When double perovskite Ba2MgO6U is calculated with r2SCAN, the bulk modulus B is 116 GPa.
We ran r2SCAN on Ca2NiPdN (P4/mmm) and found that its bulk modulus B is 87 GPa.